2H-WS2 (P63/mmc), Ba substituting for W, 1 in 8 by DD-RSH-CAM (remark: doubtful: the moment doesn't fit the electron count, so bands are partly filled on this k-mesh) -> net spin magnetization integrated over the cell 3.5 μB, largest on-site spin moment 0.520 μB
As2BaGe(110) slab (I-42d), 10.5 Å thick film by HSE -> calculated energy gap 1.46 eV